a-WO3 with 4.1 OH/nm² (W native oxide model), reaction O-H* + Mo(NMe2)4 → O-Mo(NMe2)3* + HNMe2 (Mo(NMe2)4 = tetrakis(dimethylamido)molybdenum), simulation cell cross-section 1.46 nm²
functional: r²SCAN+rVV10
remark: one patch of a glass that a learned potential made
length of the new Mo-O bond in the product: 1.87 Å

a-SiO2 surface covered with fluorine at 4.1 atoms/nm², reaction MoOCl4 → MoOCl4* (with its Mo=O added across a bond of the surface's Si, which opens), simulation cell cross-section 1.45 nm²
functional: r²SCAN+rVV10
remark: one patch of a glass that a learned potential made; the slab has a lower form
length of the new Mo-O bond in the product: 1.91 Å
length of the new O-Si bond in the product: 1.63 Å

hydroxylated m-ZrO2(-111) with 4.5 bridging OH/nm², reaction Mo(cht)(CO)3 → Mo(cht)(CO)2* + CO (Mo(cht)(CO)3 = tricarbonyl(cycloheptatriene)molybdenum), simulation cell cross-section 1.33 nm²
functional: r²SCAN+rVV10
length of the new Mo-O bond in the product: 2.19 Å

amorphous Ta2O5 with 4.7 OH/nm², reaction Mo(MeCp)(CO)2(NO) → Mo(MeCp)(CO)(NO)* + CO (Mo(MeCp)(CO)2(NO) = dicarbonyl(methylcyclopentadienyl)(nitrosyl)molybdenum), simulation cell cross-section 1.27 nm²
functional: r²SCAN+rVV10
remark: one patch of a glass that a learned potential made; other bonds change too; the slab has a lower form
length of the new Mo-O bond in the product: 2.13 Å